Calculated properties

KMnClF2 in P4/mmm by r2SCAN+U => volume per atom 18.3 Å³/atom